Simulation summary

r2SCAN+rVV10 run on metal-ferroelectric-metal stack of (001)-oriented P4mm PbTiO3 and Pt(001) electrodes at zero bias, 21 cation planes thick, ending in PbO, fcc Pt strained to fit the film, abrupt single-domain model (remark: not checked against measurements) finished: out-of-plane electric field in the film (negative if it opposes the polarization) = -0.8 MV/cm
r2SCAN+rVV10 run on (0001)-oriented wurtzite Al0.67Sc0.33N between shorted (111)-oriented platinum electrodes, 10 cation layers thick, ordered alloy with minority cations in zigzag chains, fcc Pt strained to match the film, abrupt interfaces, single domain (remark: not checked against measurements) finished: out-of-plane electric field in the film (negative if it opposes the polarization) = 1.4 MV/cm
RPBE on r2SCAN+rVV10 geometries run on a shorted capacitor of tetragonal (P4mm) PbTiO3 (001) between Ir(001) electrodes, 17 cation planes thick, ending in PbO, fcc Ir strained to fit the film, abrupt single-domain model (remark: not checked against measurements) finished: out-of-plane electric field in the film (negative if it opposes the polarization) = 0.5 MV/cm
r2SCAN+rVV10 run on ferroelectric Pca2_1 Hf0.5Zr0.5O2(111) film sandwiched between Ru(0001) electrodes under short-circuit conditions, 6 cation planes thick, ordered alloy, hcp Ru strained to fit the film, abrupt single-domain model, polarization counted from cubic fluorite, with 1/2 O removed and 1/2 F added for each outermost cation at its top interface, polarized away from the top interface (remark: not checked against measurements) finished: out-of-plane electric field in the film (negative if it opposes the polarization) = 3.0 MV/cm